Relaxed structures from a DFT study of these cases:
- an O vacancy with added H near the interface of Al2O3 on cation-terminated In0.5Ga0.5As(001)
- an O vacancy near the interface of Al2O3 on cation-terminated In0.5Ga0.5As(001)

They can include metastable forms and reference structures, such as a clean host or a free molecule. Learned potentials proposed many of the starting structures, and made any amorphous part.

A periodic cell (Al58As48Ga28H3In28O97, charge +1), relaxed in r2SCAN:
262
Lattice="11.849 0 0 0 11.7451 0 0.4268 0.5867 31.418" pbc="T T T"
In 6.544 5.625 0.031
In 0.49 0.087 0.107
Ga 9.087 3.107 0.081
O 7.917 10.614 0.13
Ga 2.686 3.289 0.235
In 11.446 6.602 0.3
In 6.154 0.059 0.452
Ga 2.936 9.161 0.887
Ga 8.997 9.277 0.856
As 4.41 4.72 1.507
As 10.277 4.68 1.644
As 7.674 1.797 1.664
As 7.568 7.459 1.748
As 1.725 1.659 1.835
As 1.58 7.45 1.84
As 10.579 10.76 1.904
As 4.466 10.616 2.015
In 0.083 3.209 3.119
In 5.958 3.26 3.081
Ga 9.058 0.357 3.236
Ga 3.144 6.061 3.192
Ga 8.923 6.053 3.237
In 6.044 8.951 3.296
In 0.122 9.097 3.334
Ga 3.054 0.334 3.403
As 1.736 4.611 4.633
As 7.689 10.519 4.632
As 4.513 1.78 4.722
As 10.362 1.822 4.717
As 7.569 4.611 4.692
As 10.343 7.541 4.674
As 4.383 7.567 4.732
As 1.738 10.529 4.796
In 6.093 0.229 6.136
In 0.15 6.104 6.118
Ga 9.016 9.045 6.133
In 0.096 0.293 6.167
Ga 3.092 3.196 6.159
Ga 8.977 3.211 6.183
In 6.032 6.119 6.173
Ga 3.08 9.058 6.229
As 1.734 1.731 7.632
As 7.659 1.704 7.641
As 4.445 4.646 7.639
As 10.386 4.66 7.618
As 1.71 7.57 7.645
As 7.649 7.597 7.622
As 4.481 10.532 7.634
As 10.372 10.512 7.607
Ga 9.026 0.223 9.085
Ga 3.105 0.254 9.084
In 0.123 3.186 9.102
In 6.061 3.186 9.096
Ga 3.092 6.109 9.088
Ga 9.035 6.129 9.077
In 11.955 9.049 9.095
In 6.057 9.055 9.107
As 1.731 10.516 10.536
As 4.478 1.712 10.562
As 10.404 1.669 10.56
As 1.72 4.675 10.56
As 7.679 4.661 10.553
As 4.482 7.539 10.557
As 10.38 7.569 10.586
As 7.66 10.518 10.566
In 6.114 0.286 12.037
Ga 3.112 3.212 11.975
Ga 9.039 3.158 11.988
Ga 3.086 9.011 11.953
Ga 8.986 9.023 12.026
In 6.116 6.129 12.065
In 12.006 6.132 12.074
In 11.999 11.954 12.055
As 1.782 1.744 13.44
As 4.479 10.467 13.37
As 7.703 1.752 13.527
As 4.494 4.634 13.479
As 10.42 4.579 13.475
As 1.758 7.629 13.535
As 10.35 10.466 13.479
As 7.675 7.599 13.6
Ga 3.134 11.929 14.774
Ga 3.195 6.157 14.924
In 12.015 3.126 14.971
In 6.043 3.169 15.004
Ga 9.041 5.973 14.954
In 11.88 8.997 14.996
In 5.975 9.11 15.002
Ga 9.057 11.965 14.952
As 1.603 10.707 16.245
As 4.577 1.433 16.349
As 1.902 4.594 16.322
As 10.491 1.583 16.442
As 7.607 4.647 16.484
As 10.493 7.324 16.497
As 4.491 7.572 16.546
As 7.542 10.715 16.464
Ga 8.525 8.591 17.196
Ga 2.782 9.037 17.515
Ga 3.12 2.874 17.613
Ga 9.079 3.098 17.726
In 6.731 6.786 17.832
In 0.557 6.019 17.989
In 0.481 0.521 18.095
O 1.456 7.882 18.216
In 5.982 0.694 18.54
O 1.617 2.244 18.623
H 8.167 10.782 18.573
O 8.066 1.825 18.682
H 9.95 3.959 18.709
O 4.399 3.335 18.891
O 2.549 10.021 19.148
O 8.418 10.492 19.476
O 3.992 0.812 19.599
O 3.495 5.914 19.589
Al 4.843 4.856 19.679
Al 1.115 8.737 19.709
O 0.722 4.816 19.759
O 6.192 6.062 19.757
O 11.312 9.455 19.846
O 5.506 10.418 19.83
O 11.554 11.922 20.018
Al 1.194 3.142 20.069
Al 3.774 10.874 20.123
Al 10.141 10.807 20.205
Al 8.244 1.764 20.425
O 6.493 1.455 20.641
Al 4.341 2.304 20.574
O 11.886 7.257 20.563
Al 7.005 10.095 20.674
O 11.512 2.663 20.826
Al 3.161 6.819 20.979
O 2.334 8.336 20.985
O 2.704 3.161 21.114
O 5.362 3.826 21.057
O 9.44 0.643 21.174
Al 0.438 5.732 21.226
O 8.609 3.321 21.32
O 7.156 8.413 21.324
Al 6.236 6.861 21.359
Al 10.926 8.513 21.421
O 9.517 9.759 21.552
Al 11.423 1.003 21.692
O 3.106 10.713 21.834
Al 10.342 3.445 21.926
Al 6.91 3.854 21.928
O 2.084 5.765 22.028
O 4.586 6.967 22.004
O 4.385 1.263 22.138
O 7.214 11.19 22.051
O 10.956 5.076 22.217
Al 6.098 0.863 22.408
O 1.28 1.083 22.357
O 6.986 5.584 22.367
O 9.855 7.493 22.482
O 0.336 9.152 22.534
Al 2.161 9.292 22.492
Al 2.818 4.182 22.568
Al 8.461 8.614 22.642
Al 2.911 0.496 22.777
Al 9.028 11.358 22.816
O 10.914 11.499 23.008
O 6.703 2.538 23.056
O 10.95 2.363 23.208
O 4.17 4.745 23.541
Al 10.248 6.14 23.538
O 1.459 3.809 23.662
O 2.9 8.144 23.663
Al 1.034 2.084 23.837
Al 3.811 6.597 23.75
O 8.821 1.067 23.883
O 7.586 7.718 23.936
O 8.7 9.926 23.861
Al 11.831 10.289 23.875
Al 7.227 6.03 24.092
O 1.788 10.356 24.14
O 8.935 5.206 24.236
O 2.781 1.387 24.329
O 6.147 12.195 24.293
Al 7.323 1.74 24.481
O 11.739 6.438 24.469
O 5.278 6.761 24.73
Al 1.117 5.176 24.802
Al 10.257 1.65 24.881
Al 2.414 9.006 25.139
O 12.047 1.41 25.209
Al 4.971 4.695 25.203
O 6.75 4.707 25.156
O 2.668 5.88 25.206
Al 8.185 8.927 25.219
O 11.051 9.578 25.282
O 6.355 9.544 25.412
O 9.493 7.561 25.591
Al 8.518 4.119 25.687
O 10.233 3.35 25.77
Al 11.411 7.812 25.777
Al 6.059 11.24 25.796
Al 3.687 1.482 25.866
O 7.838 2.478 25.94
O 4.581 3.062 25.916
Al 5.408 8.147 25.902
O 3.746 8.722 26.242
O 1.012 4.315 26.342
O 1.269 8.3 26.251
O 9.729 12.226 26.252
O 4.549 11.802 26.47
Al 10.279 10.509 26.74
Al 0.726 1.035 26.828
O 8.598 9.684 26.785
O 4.52 5.367 26.9
Al 2.626 5.078 27.042
O 2.379 1.487 27.095
Al 11.389 3.649 27.113
O 11.15 6.545 27.079
Al 9.385 6.627 27.087
O 6.581 7.446 27.073
O 12.088 11.171 27.096
O 8.676 5.037 27.223
O 6.929 12.038 27.164
Al 8.437 1.268 27.339
Al 2.62 8.072 27.632
Al 4.856 3.658 27.711
O 11.529 2.04 27.86
O 1.927 6.426 27.989
Al 5.592 6.328 28.144
Al 7.633 8.806 28.101
O 3.108 3.784 28.204
O 10.845 9.407 28.216
Al 5.438 12.087 28.343
O 4.916 2.068 28.401
O 4.173 7.536 28.448
O 8.657 2.659 28.463
O 6.233 4.616 28.477
Al 12.12 6.173 28.479
O 8.871 7.432 28.504
O 6.064 9.683 28.464
Al 0.389 10.367 28.632
Al 3.085 1.927 28.741
Al 7.968 4.218 28.715
O 11.734 4.465 28.707
O 1.988 9.502 28.707
O 9.263 12.044 28.798
O 3.73 11.88 29.119
Al 10.643 1.306 29.252
Al 10.012 8.449 29.486
Al 5.204 8.548 29.464
O 8.462 9.489 29.557
O 6.223 7.113 29.743
O 11.452 7.163 29.701
Al 3.049 10.464 29.781
Al 8.107 11.157 29.794
O 11.785 11.704 29.751
O 6.545 12.019 29.815
O 1.71 2.087 29.891
Al 0.637 3.497 30.031
O 8.323 4.731 30.421
O 10.884 2.624 30.547
O 4.198 9.372 30.608
H 4.13 3.215 30.664
O 1.507 4.612 31.057
O 10.491 8.811 31.193
O 2.171 10.773 31.267

A periodic cell (Al58As48Ga28H3In28O97, charge +1), relaxed in r2SCAN:
262
Lattice="11.849 0 0 0 11.7451 0 0.4268 0.5867 31.418" pbc="T T T"
In 6.551 5.604 0.04
In 0.493 0.07 0.106
Ga 9.094 3.089 0.082
O 7.923 10.603 0.118
Ga 2.686 3.286 0.239
In 11.447 6.59 0.302
In 6.157 0.049 0.435
Ga 2.94 9.159 0.889
Ga 9.001 9.267 0.852
As 4.393 4.733 1.512
As 10.26 4.684 1.648
As 7.656 1.8 1.66
As 7.553 7.469 1.747
As 1.703 1.668 1.834
As 1.564 7.466 1.849
As 10.564 10.77 1.904
As 4.455 10.637 2.009
In 0.067 3.223 3.128
In 5.94 3.272 3.087
Ga 9.039 0.373 3.237
Ga 3.125 6.082 3.201
Ga 8.904 6.074 3.244
In 6.028 8.972 3.296
In 0.104 9.114 3.345
Ga 3.036 0.356 3.404
As 1.704 4.644 4.642
As 7.656 10.556 4.638
As 4.479 1.813 4.731
As 10.327 1.854 4.72
As 7.535 4.645 4.696
As 4.353 7.606 4.734
As 10.308 7.576 4.687
As 1.707 10.566 4.802
In 0.115 6.141 6.131
Ga 8.977 9.093 6.147
In 6.058 0.269 6.15
In 11.91 0.333 6.175
Ga 3.056 3.238 6.172
Ga 8.943 3.254 6.189
In 5.998 6.162 6.18
Ga 3.048 9.101 6.237
As 1.682 1.786 7.644
As 4.397 4.707 7.649
As 10.335 4.716 7.632
As 7.594 7.659 7.634
As 4.432 10.586 7.647
As 10.319 10.579 7.621
As 7.611 1.767 7.65
As 1.663 7.627 7.65
Ga 3.049 0.312 9.097
Ga 8.975 0.303 9.107
In 11.92 3.243 9.121
In 6.02 3.259 9.108
Ga 3.04 6.173 9.102
Ga 8.982 6.201 9.089
In 6.004 9.12 9.134
In 11.902 9.111 9.097
As 1.65 10.592 10.548
As 4.419 1.791 10.556
As 10.332 1.766 10.598
As 1.651 4.755 10.573
As 7.617 4.754 10.575
As 4.409 7.615 10.581
As 10.316 7.655 10.595
As 7.603 10.603 10.583
In 6.055 0.385 12.046
Ga 3.049 3.285 11.969
Ga 8.981 3.286 12.036
Ga 2.992 9.086 11.971
Ga 8.932 9.118 12.048
In 11.912 0.278 12.08
In 6.057 6.226 12.096
In 11.926 6.214 12.089
As 4.383 10.575 13.339
As 1.693 1.838 13.423
As 7.628 1.876 13.543
As 4.419 4.715 13.474
As 10.266 10.556 13.54
As 10.332 4.737 13.559
As 1.641 7.72 13.57
As 7.611 7.719 13.621
Ga 3.06 0.3 14.753
Ga 3.084 6.209 14.902
Ga 8.974 0.366 14.982
In 5.959 3.278 15.033
In 11.976 3.253 14.969
In 5.928 9.288 14.962
Ga 8.976 6.179 15.072
In 11.758 9.061 15.091
As 1.555 10.773 16.234
As 4.527 1.487 16.32
As 10.449 1.72 16.441
As 1.831 4.686 16.38
As 4.416 7.68 16.427
As 7.512 4.787 16.538
As 7.432 10.868 16.473
As 10.294 7.568 16.736
Ga 2.741 9.087 17.476
Ga 3.082 2.902 17.575
In 6.67 7.1 17.648
Ga 9.053 3.235 17.74
Ga 8.443 9.077 17.763
In 0.416 0.569 18.049
In 0.383 6.098 18.013
O 1.489 7.868 18.207
In 6.066 0.582 18.431
O 1.639 2.213 18.616
O 8.073 1.941 18.673
H 9.908 4.139 18.716
O 4.384 3.295 18.876
O 2.582 9.989 19.15
O 8.515 10.194 19.361
O 4.098 0.725 19.548
O 3.772 6.01 19.58
O 0.814 4.786 19.746
Al 4.908 4.755 19.657
H 7.276 5.563 19.745
Al 1.184 8.728 19.701
O 6.398 5.973 19.813
O 5.55 10.279 19.826
O 11.371 9.393 19.858
O 11.536 11.857 19.958
Al 1.248 3.107 20.064
Al 10.127 10.699 20.137
Al 3.848 10.801 20.108
Al 8.267 1.727 20.391
Al 4.429 2.209 20.528
O 6.529 1.378 20.613
O 11.928 7.194 20.554
Al 7.11 10.004 20.573
O 11.548 2.61 20.796
O 5.466 3.759 21.012
Al 3.24 6.801 20.978
O 2.379 8.292 20.989
O 9.441 0.57 21.113
O 2.777 3.111 21.101
Al 0.507 5.679 21.215
O 8.645 3.279 21.324
O 7.238 8.339 21.315
Al 10.987 8.461 21.42
Al 6.291 6.863 21.515
Al 11.455 0.922 21.625
O 9.597 9.713 21.586
O 3.147 10.666 21.823
Al 10.391 3.389 21.909
Al 6.958 3.768 21.97
O 2.17 5.714 21.992
O 4.636 6.951 22.045
O 7.274 11.094 21.984
O 4.438 1.194 22.105
O 11.012 5.019 22.198
O 1.31 1.036 22.311
Al 6.15 0.754 22.365
O 7.03 5.507 22.391
O 9.898 7.432 22.475
O 0.384 9.091 22.545
Al 2.203 9.254 22.496
Al 2.87 4.12 22.563
Al 8.523 8.575 22.638
Al 2.947 0.462 22.742
Al 9.073 11.288 22.773
O 10.959 11.459 22.978
O 6.726 2.445 23.054
O 10.986 2.321 23.196
O 4.215 4.698 23.533
Al 10.297 6.074 23.515
O 1.487 3.766 23.636
O 2.926 8.101 23.673
O 8.866 1 23.847
Al 1.042 2.034 23.797
Al 3.818 6.546 23.776
O 7.598 7.662 23.899
O 8.722 9.88 23.862
Al 11.862 10.248 23.864
Al 7.305 5.968 24.116
O 1.818 10.32 24.14
O 8.985 5.146 24.233
O 2.808 1.361 24.29
O 6.2 12.089 24.256
Al 7.364 1.64 24.462
O 11.767 6.384 24.464
Al 1.14 5.117 24.793
O 5.289 6.703 24.752
Al 10.286 1.592 24.861
Al 2.432 8.971 25.143
O 12.075 1.352 25.184
Al 5.008 4.665 25.207
O 6.791 4.661 25.167
O 2.687 5.827 25.194
Al 8.191 8.881 25.21
O 11.071 9.532 25.268
O 6.367 9.478 25.406
O 9.493 7.514 25.583
Al 8.554 4.052 25.691
Al 3.7 1.451 25.839
O 10.261 3.292 25.762
Al 11.427 7.767 25.765
Al 6.071 11.178 25.78
O 7.868 2.411 25.909
O 4.602 3.029 25.909
Al 5.415 8.092 25.916
O 1.284 8.257 26.246
O 9.748 12.176 26.238
O 1.034 4.265 26.333
O 3.758 8.68 26.252
O 4.563 11.768 26.434
Al 10.294 10.461 26.727
Al 0.742 0.989 26.811
O 8.608 9.639 26.775
O 4.532 5.329 26.904
Al 2.64 5.034 27.041
O 2.394 1.451 27.071
Al 11.411 3.603 27.106
O 11.162 6.513 27.074
Al 9.396 6.589 27.086
O 6.592 7.397 27.082
O 12.106 11.126 27.089
O 6.94 11.988 27.146
O 8.701 4.991 27.218
Al 8.451 1.219 27.325
Al 2.627 8.031 27.636
Al 4.869 3.618 27.708
O 11.546 1.994 27.848
O 1.935 6.383 27.983
Al 7.639 8.768 28.096
O 3.121 3.74 28.198
Al 5.6 6.288 28.157
O 10.851 9.374 28.211
Al 5.448 12.045 28.327
O 4.926 2.025 28.392
O 8.652 2.619 28.441
O 6.244 4.578 28.477
Al 12.126 6.14 28.479
O 8.88 7.397 28.501
O 4.179 7.496 28.457
O 6.064 9.643 28.45
Al 0.395 10.331 28.63
Al 3.092 1.885 28.724
Al 7.979 4.181 28.712
O 11.744 4.428 28.694
O 1.992 9.46 28.71
O 9.274 12.011 28.788
O 3.735 11.836 29.09
Al 10.658 1.268 29.245
Al 10.017 8.42 29.484
Al 5.208 8.517 29.467
O 8.463 9.458 29.549
O 6.231 7.082 29.747
O 11.458 7.134 29.7
O 11.794 11.669 29.747
Al 3.054 10.431 29.776
Al 8.114 11.128 29.785
O 6.549 11.983 29.8
O 1.721 2.055 29.88
Al 0.647 3.466 30.024
O 8.333 4.705 30.414
O 10.89 2.596 30.536
O 4.204 9.347 30.611
H 4.137 3.209 30.676
O 1.508 4.595 31.039
O 10.492 8.795 31.188
O 2.18 10.763 31.257

A periodic cell (Al58As48Ga28H3In28O97, charge +1), relaxed in r2SCAN:
262
Lattice="11.849 0 0 0 11.7451 0 0.4268 0.5867 31.418" pbc="T T T"
In 6.551 5.618 0.039
In 0.496 0.078 0.114
Ga 9.092 3.099 0.083
O 7.931 10.618 0.124
Ga 2.688 3.297 0.24
In 11.449 6.598 0.306
In 6.16 0.058 0.442
Ga 2.942 9.165 0.893
Ga 9.005 9.278 0.859
As 4.397 4.742 1.511
As 10.263 4.69 1.649
As 7.659 1.809 1.664
As 7.557 7.478 1.748
As 1.708 1.678 1.836
As 1.567 7.472 1.853
As 10.57 10.778 1.911
As 4.458 10.642 2.012
In 0.071 3.231 3.132
In 5.944 3.284 3.089
Ga 9.045 0.382 3.243
Ga 3.131 6.09 3.205
Ga 8.909 6.082 3.246
In 6.034 8.979 3.302
Ga 3.042 0.364 3.406
In 0.11 9.122 3.351
As 1.711 4.651 4.645
As 7.662 10.563 4.643
As 4.486 1.821 4.731
As 10.334 1.861 4.725
As 7.542 4.653 4.698
As 4.361 7.611 4.739
As 10.314 7.582 4.689
As 1.715 10.574 4.804
In 0.123 6.149 6.134
In 6.066 0.278 6.153
In 11.92 0.341 6.181
Ga 3.065 3.244 6.175
Ga 8.951 3.262 6.193
In 6.008 6.168 6.187
Ga 3.056 9.109 6.241
Ga 8.986 9.099 6.152
As 1.694 1.792 7.649
As 10.344 4.722 7.635
As 7.607 7.664 7.64
As 4.441 10.595 7.65
As 10.33 10.583 7.625
As 7.62 1.774 7.653
As 4.409 4.709 7.653
As 1.673 7.634 7.652
Ga 3.06 0.319 9.106
Ga 8.986 0.309 9.108
In 6.029 3.262 9.117
In 11.931 3.251 9.124
Ga 3.053 6.18 9.102
Ga 8.996 6.205 9.099
In 6.016 9.13 9.134
In 11.914 9.116 9.104
As 4.433 1.792 10.57
As 10.344 1.77 10.597
As 1.667 4.761 10.572
As 7.628 4.757 10.581
As 4.42 7.627 10.577
As 10.335 7.657 10.605
As 1.662 10.597 10.557
As 7.617 10.609 10.583
Ga 3.062 3.296 11.975
Ga 8.997 3.287 12.041
Ga 3.007 9.09 11.979
Ga 8.945 9.124 12.048
In 11.92 0.284 12.084
In 6.068 0.378 12.059
In 6.07 6.243 12.092
In 11.955 6.218 12.099
As 1.705 1.844 13.426
As 4.412 10.554 13.358
As 7.646 1.868 13.548
As 4.423 4.746 13.471
As 10.278 10.557 13.544
As 10.351 4.74 13.553
As 1.67 7.723 13.587
As 7.624 7.731 13.62
Ga 3.072 0.29 14.735
Ga 3.12 6.234 14.947
Ga 8.978 0.346 15
In 11.979 3.25 14.974
In 5.989 3.319 14.995
In 5.932 9.249 15.006
Ga 8.996 6.196 15.055
In 11.777 9.063 15.092
As 1.589 10.764 16.23
As 4.511 1.559 16.266
As 10.452 1.711 16.447
As 1.811 4.711 16.384
As 7.553 4.801 16.503
As 4.489 7.639 16.514
As 7.415 10.863 16.503
As 10.3 7.583 16.729
Ga 2.778 9.072 17.471
Ga 3.065 2.942 17.563
Ga 9.066 3.27 17.72
Ga 8.4 9.03 17.761
In 6.713 6.948 17.867
In 0.43 0.556 18.036
In 0.376 6.112 18.041
O 1.488 7.884 18.194
In 6.076 0.787 18.336
O 1.646 2.203 18.616
O 8.056 1.988 18.66
H 9.95 4.136 18.696
O 4.383 3.279 18.859
O 2.57 10.007 19.142
O 8.504 10.192 19.386
O 4.145 0.711 19.537
Al 4.896 4.773 19.635
O 3.567 5.854 19.606
O 0.753 4.761 19.75
Al 1.208 8.764 19.676
O 6.239 5.984 19.759
O 11.383 9.388 19.871
O 5.482 10.135 19.929
O 11.541 11.846 19.952
Al 1.223 3.098 20.053
Al 10.136 10.687 20.147
Al 3.849 10.791 20.11
Al 8.3 1.713 20.371
H 7.907 7.95 20.41
Al 4.357 2.223 20.515
O 11.912 7.165 20.54
Al 7.079 10.16 20.533
O 6.605 1.258 20.607
O 11.537 2.581 20.799
O 5.448 3.708 20.986
Al 3.187 6.772 20.967
O 2.363 8.289 20.982
O 9.438 0.529 21.111
O 2.742 3.097 21.105
Al 0.481 5.657 21.218
O 7.345 8.211 21.168
O 8.659 3.245 21.317
Al 6.204 6.681 21.372
Al 11.022 8.439 21.421
Al 11.471 0.903 21.622
O 9.601 9.669 21.587
O 3.128 10.668 21.821
Al 10.387 3.366 21.912
Al 6.96 3.752 21.91
O 2.124 5.713 22.026
O 4.607 6.94 22.016
O 4.436 1.19 22.087
O 7.267 11.024 22.053
O 11.001 4.994 22.214
O 1.311 1.026 22.32
Al 6.148 0.751 22.361
O 7.003 5.479 22.382
O 9.925 7.41 22.481
Al 2.206 9.25 22.492
Al 2.852 4.121 22.56
O 0.389 9.074 22.563
Al 2.95 0.457 22.745
Al 8.609 8.582 22.696
Al 9.084 11.293 22.793
O 6.731 2.44 23.022
O 10.963 11.439 22.966
O 10.987 2.309 23.205
O 4.206 4.699 23.524
Al 10.296 6.047 23.526
O 1.485 3.754 23.649
O 2.935 8.105 23.67
O 8.866 1.003 23.849
Al 1.039 2.026 23.803
Al 3.82 6.548 23.759
O 7.589 7.694 23.854
O 8.771 9.887 23.897
Al 11.868 10.243 23.874
Al 7.258 5.991 24.093
O 1.82 10.321 24.146
O 8.956 5.168 24.233
O 2.81 1.355 24.292
O 6.195 12.104 24.258
Al 7.361 1.658 24.446
O 11.758 6.377 24.477
O 5.303 6.72 24.724
Al 1.144 5.117 24.792
Al 10.281 1.608 24.874
Al 2.433 8.969 25.141
O 12.07 1.352 25.192
Al 4.995 4.655 25.199
O 6.774 4.673 25.16
O 2.692 5.831 25.19
Al 8.181 8.892 25.229
O 11.077 9.533 25.281
O 6.37 9.489 25.401
O 9.472 7.525 25.584
Al 8.534 4.072 25.685
Al 3.697 1.449 25.843
O 10.255 3.312 25.761
Al 11.425 7.769 25.769
Al 6.071 11.192 25.782
O 7.866 2.422 25.896
O 4.596 3.028 25.908
Al 5.413 8.101 25.906
O 1.286 8.255 26.245
O 3.76 8.681 26.25
O 9.743 12.186 26.241
O 1.032 4.275 26.336
O 4.56 11.768 26.437
Al 10.292 10.47 26.736
Al 0.739 0.996 26.819
O 8.604 9.653 26.788
O 4.531 5.336 26.894
Al 2.637 5.042 27.043
O 2.392 1.456 27.076
Al 11.406 3.614 27.107
O 11.148 6.525 27.079
Al 9.382 6.599 27.089
O 6.59 7.407 27.072
O 12.101 11.133 27.097
O 6.937 11.999 27.148
O 8.687 5.003 27.217
Al 8.446 1.231 27.325
Al 2.625 8.036 27.637
Al 4.867 3.624 27.707
O 11.54 2.004 27.849
O 1.93 6.39 27.984
Al 5.598 6.296 28.15
Al 7.635 8.779 28.107
O 3.121 3.749 28.198
O 10.848 9.381 28.217
Al 5.449 12.05 28.334
O 4.925 2.032 28.391
O 8.633 2.63 28.436
O 6.057 9.651 28.449
O 6.236 4.588 28.478
Al 12.12 6.149 28.481
O 8.874 7.408 28.506
O 4.176 7.499 28.457
Al 0.395 10.336 28.637
Al 3.092 1.893 28.728
Al 7.97 4.192 28.713
O 11.739 4.437 28.695
O 1.992 9.466 28.71
O 9.276 12.024 28.791
O 3.735 11.844 29.095
Al 10.664 1.273 29.251
Al 10.014 8.428 29.49
Al 5.204 8.522 29.466
O 8.46 9.469 29.558
O 6.236 7.094 29.739
O 11.453 7.141 29.704
Al 3.054 10.438 29.779
Al 8.12 11.142 29.793
O 11.797 11.675 29.753
O 6.551 11.989 29.805
O 1.718 2.063 29.879
Al 0.645 3.475 30.026
O 8.33 4.715 30.413
O 10.888 2.605 30.536
O 4.202 9.352 30.611
H 4.134 3.218 30.673
O 1.508 4.604 31.038
O 10.495 8.806 31.192
O 2.18 10.769 31.26
